Calculated properties

Cu₃Pt₃Ru₄Ir₂O₂₄ (Immm)
functional: r²SCAN
remark: the magnetic order is undecided
net magnetic moment: 0.04 μB per atom

NaTaWSi₄As₂P₆ (Pmma)
functional: r²SCAN
net magnetic moment: 0.00 μB per atom

K₂MgAu₉ (Pmmm)
functional: r²SCAN
net magnetic moment: 0.00 μB per atom

beta-MnTe₂O₅
functional: r2SCAN+U
net magnetic moment: 0.00 μB per atom

CaHf(BO₃)₂ (R-3)
functional: r²SCAN
net magnetic moment: 0.00 μB per atom

α-GeS
functional: HSE06+D3
net magnetic moment: 0.00 μB per atom

TiVZnC (P6₃mc)
functional: r²SCAN
remark: the magnetic order is undecided
net magnetic moment: 0.06 μB per atom

Ta2Ir2GaSb (I-42d)
functional: r2SCAN+rVV10
net magnetic moment: 0.00 μB per atom

CaMg₄Se₄S (I4/m)
functional: r2SCAN+rVV10
net magnetic moment: 0.00 μB per atom

Mg₂Cr₈Ir₄Pd₉Ag (Pm)
functional: r²SCAN
net magnetic moment: 0.00 μB per atom

HgZn₃O₄ (C2)
functional: r2SCAN+rVV10
net magnetic moment: 0.00 μB per atom

CoCu6Ga8 (Pm-3m)
functional: r²SCAN
net magnetic moment: 0.00 μB per atom

BeZn₂Si₃As₆ (C2)
functional: r²SCAN
net magnetic moment: 0.00 μB per atom

Ba₃₁O₃₀(OH)Br (P1)
functional: r²SCAN
net magnetic moment: 0.00 μB per atom

Zr₂TiVN₄ (R-3m)
functional: r²SCAN
net magnetic moment: 0.00 μB per atom

Ag₂Co₂Te₅Se (Pmmn)
functional: r²SCAN
net magnetic moment: 0.08 μB per atom